When cubic Ti (titanium) (Fm3̄m) is calculated with DFT (PBEsol), the N(E) within ~0.2 eV of E_F is 1.662 states/eV per atom, the ⟨v_F⟩ is 3.534 10⁵ m/s, the G_VRH is 36.85 GPa, the Young's modulus (Voigt–Reuss–Hill average) is 99.83 GPa, the elastic tensor component C11 is 138.9 GPa and the elastic tensor component C12 is 102.2 GPa. In experiments on Ti (P63/mmc), the shear modulus is 44.8 GPa (polycrystal, 298 K) and the Young's modulus is 110 GPa (approximate).